DFT results

Calculations on one adsorbed Pt atom on an Al(110) substrate with transition-state theory on PBEsol with r2SCAN+rVV10's prefactor (remark: the same calculation in r2SCAN+rVV10 missed its lab check on barriers; the adatom is metastable, as it's lower once it enters or rearranges the surface) yield a jump rate per path in the next-easiest direction after the easiest at 25 °C of 3.4e-18 s⁻¹, a jump rate per path in the next-easiest direction after the easiest at 100 °C of 3.2e-12 s⁻¹, a jump rate per path in the next-easiest direction after the easiest at 250 °C of 2.1e-05 s⁻¹ and a jump rate per path in the next-easiest direction after the easiest at 400 °C of 0.13 s⁻¹.